Calculated properties

We ran r2SCAN meta-GGA on Co6BSi2 in P-62m and found that its average DOS within approximately ±0.4 eV of the Fermi level is 0.735 states/eV per atom, its spin polarization ratio near the Fermi energy is -62.95 % and its maximum atom-resolved spin moment is 1.305 Bohr magnetons.